Calculated properties

With r2SCAN, we obtain for bismuth replacing aluminum in rhombohedral LaAlO₃ (space group R-3c) (defect charge of +2) (remark: such values missed their lab check, which had only other elements) an initial-state La 3d binding-energy shift from the perfect crystal (mean over 6 atoms 3.4 Å from the defect's centre, the lower in value of 2 sorts there) of 0.24 eV, an initial-state La 3d binding-energy shift from the perfect crystal (mean over 2 atoms 3.4 Å from the defect's centre, the higher in value of 2 sorts there) of 0.32 eV and an initial-state Al 2p binding-energy shift from the perfect crystal (mean over 2 atoms 3.9 Å from the defect's centre) of 0.25 eV. With r2SCAN, we obtain for substitutional germanium on the lanthanum site (GeLa) in hexagonal La$_2$O$_3$ (charge -3) (remark: such values missed their lab check, which had only other elements) an initial-state La 3d binding-energy shift from the perfect crystal (one atom 5.7 Å from the defect's centre) of -0.62 eV and an initial-state La 3d binding-energy shift from the perfect crystal (one atom 5.8 Å from the defect's centre) of -0.59 eV.